Computed values

Within SCAN+rVV10, Ti3Ag [P63/mmc] is found to have a density of states N(E) averaged over approximately EF ± 0.4 eV of 1.317 states/eV per atom. Ta9Sn2Pb [C2/m] (-3.6% biaxial strain in the (100) plane) was studied in HSE06, where its density of states N(E) averaged over approximately EF ± 0.4 eV equals 0.688 states/eV per atom, its total energy per atom referenced to zero strain equals 34.88 meV/atom and its average in-plane normal stress (+ tensile, − compressive) equals -5.294 GPa. Ir6Zn3ZrAl2 [Immm] (+1.5% biaxial strain in the (100) plane) was studied in BLYP, where its density of states N(E) averaged over approximately EF ± 0.4 eV equals 0.248 states/eV per atom. La₆N₂Se₃S [#5] was studied in PBEsol, where its density of states N(E) averaged over approximately EF ± 0.4 eV equals 0.434 states/eV per atom, its Voigt–Reuss–Hill shear modulus equals 45.69 GPa, its aggregate Young's modulus Y (VRH) equals 117.2 GPa, its Poisson's ratio (Hill) equals 0.282, its longitudinal wave velocity of the polycrystalline aggregate equals 4.763 km s⁻¹ and its polycrystalline transverse sound velocity equals 2.624 km s⁻¹.